| crystal | space group | method | formation energy [eV/atom] |
|---|---|---|---|
| Cd2ZnF6 | P-3m1, no. 164 | LDA | -2.50 |
| MgAg2In | Fm-3m, no. 225 | r²SCAN | -0.16 |